First-principles data

Within PBE0-D3(BJ), the gas-phase reaction MgEtCl → MgCl + Et is found to have a Mg-C distance to the leaving ligand in the reactant of 2.083 Å, a total Wiberg-Mayer bond order to the leaving ligand of 0.57, a relaxed force constant of the bond that breaks of 158 N/m, a Bader charge on the leaving ligand in the reactant of -0.72 e and an electronic dissociation energy to unrelaxed fragments of 268 kJ/mol.
Within PBE0-D3(BJ), the gas-phase reaction Mg(CF3)2 → Mg(CF3) + CF3 is found to have a Mg-C distance to the leaving ligand in the reactant of 2.140 Å, a total Wiberg-Mayer bond order to the leaving ligand of 0.42, a relaxed force constant of the bond that breaks of 151 N/m, a Bader charge on the leaving ligand in the reactant of -0.80 e and an electronic dissociation energy to unrelaxed fragments of 282 kJ/mol.
Within PBE0-D3(BJ), the gas-phase reaction MgPhCl → MgCl + Ph is found to have a Mg-C distance to the leaving ligand in the reactant of 2.062 Å, a total Wiberg-Mayer bond order to the leaving ligand of 0.51, a relaxed force constant of the bond that breaks of 179 N/m, a Bader charge on the leaving ligand in the reactant of -0.76 e and an electronic dissociation energy to unrelaxed fragments of 308 kJ/mol.
the gas-phase reaction Mg(dmp)2 → Mg(dmp) + dmp (dmp: 3-dimethylaminopropyl) was studied in PBE0-D3(BJ), where its Mg-C distance to the leaving ligand in the reactant equals 2.147 Å, its Mg-N distance to the leaving ligand in the reactant equals 2.266 Å, its total Wiberg-Mayer bond order to the leaving ligand equals 0.46, its Bader charge on the leaving ligand in the reactant equals -0.81 e and its electronic dissociation energy to unrelaxed fragments equals 366 kJ/mol.